{"compound": "CoAgAl intermetallic", "space_group": "I4mm", "system": "uniaxial strain ε = +1.6% along [001]", "method": "rev-vdW-DF2", "remark": "doubtful", "density of electronic states g(E) within roughly 0.2 eV on either side of the Fermi level [states/eV per atom]": 0.483}
{"compound": "Ni3Ag3Sn2", "space_group": "Pmm2", "system": "on the lattice of Ni3Pd3Sn2", "method": "r2SCAN", "density of electronic states g(E) within roughly 0.2 eV on either side of the Fermi level [states/eV per atom]": 0.477}
{"compound": "NbW intermetallic", "space_group": "Cmmm", "system": "under 12 GPa", "method": "SCAN", "density of electronic states g(E) within roughly 0.2 eV on either side of the Fermi level [states/eV per atom]": 0.546}
{"compound": "Ti2Si2MoC5", "space_group": "R3m", "method": "vdW-DF-C09", "density of electronic states g(E) within roughly 0.2 eV on either side of the Fermi level [states/eV per atom]": 0.340}